1. the gas-phase dissociation MoCl4 → MoCl3 + Cl: CCSD(T)//ωB97X-D3(BJ) (remark: not checked against measurements) BDE(0 K) 3.34 eV
2. pristine TiN(100) after an uptake of 2.8 O atoms nm⁻², recoil ejection of TiO from the surface, single 7.482 eV recoil event, entire TiO fragment knocked perpendicularly away from the surface, initially held by 5 Ti–N bonds with its Ti atom 1.65 Å lower than the highest atom, lateral cell area 0.71 nm², 0 K: r2SCAN molecular dynamics instantaneous restoring force experienced by the TiO moiety at time 12.71 fs 3.62 eV/Å, instantaneous restoring force experienced by the TiO moiety at time 23.52 fs 4.15 eV/Å, instantaneous restoring force experienced by the TiO moiety at time 39.5 fs 3.29 eV/Å, instantaneous restoring force experienced by the TiO moiety at time 59.15 fs 1.95 eV/Å, instantaneous restoring force experienced by the TiO moiety at time 90.02 fs 0.96 eV/Å, instantaneous restoring force experienced by the TiO moiety at time 132.13 fs 0.47 eV/Å
3. clean molybdenum (110) surface, ordered monolayer of the phosphonic acid C12H24F3O3P (R-PO(OH)2 → RPO3H* + ½ H2, R = 12,12,12-trifluorododecyl), coverage 4.09 molecules nm⁻², 2 per surface cell: optB88-vdW on rev-vdW-DF2 geometries (remark: not checked against measurements) reaction energy per molecule relative to the uncoated surface and gas-phase molecules (negative = favorable) -4.23 eV
4. second transition state in the aqueous cleavage of the Si-F bond of Si(OH)2F-F by water, 3 further explicit waters, in pure water, associative path; at this point: H transfer: B3LYP-D4/C-PCM distance between the central Si and the leaving F 1.692 Å, absolute value of the imaginary frequency 272 cm-1
5. B1-phase ZnO with Na occupying 25% and Ga occupying 25% of cation sites, stress-free, Zn<sub>24</sub>Na<sub>12</sub>Ga<sub>12</sub>O<sub>48</sub> SQS supercell, one configuration: HSE06 on r2SCAN+rVV10 geometries (remark: the same calculation in r2SCAN+rVV10 missed its lab check) total energy relative to the wurtzite structure 56.9 meV per formula unit
6. gas-phase DEA reaction TeCl(SH) + e⁻ → Te(SH) + Cl⁻: ωB97M-V//ωB97X-D3(BJ) (remark: not checked against measurements) 0 K thermochemical threshold energy -1.01 eV
7. wurtzite AlN(0001) capacitor with short-circuited V(110) electrodes, 8 cation planes thick, bcc V strained to fit the film, abrupt single-domain model, at the interface that the polarization points away from: r2SCAN+rVV10 (remark: not checked against measurements) interface distance d from the film's terminal cations to the electrode's first atomic layer 2.50 Å, corrugation of the electrode plane nearest the film 0.27 Å, electrode Bader charge (half nearest the interface) 5.69 e/nm², Bader atomic charge averaged over the film's outermost N atoms -2.26 e, furthest extent of the film's nitrogen beyond its last cation layer towards the electrode 0.74 Å
8. hydroxylated wurtzite ZnO(0001) (5.6 bridging OH per nm²) with adsorbed TiCl<sub>4</sub>, coverage 0.92 × 10¹⁴ cm⁻², molecular state: r2SCAN+rVV10 (remark: the slab has an unscreened polarization field; a bond of the surface opens) minimum Cl-Zn distance between adsorbate Cl and surface Zn 2.38 Å, minimum Ti-O distance between adsorbate Ti and surface O 1.68 Å, largest Δr(Ti–Cl) upon adsorption 0.351 Å